Calculated properties

Ag2LaSb2 (space group #63)
functional: r2SCAN+rVV10
density: 8.09 g/cm3
formation energy ΔE_cp relative to the most competing phases: 39 meV/atom
cohesive energy E_c: 3.88 eV per atom
density of states at the Fermi level: 0.31 per eV per atom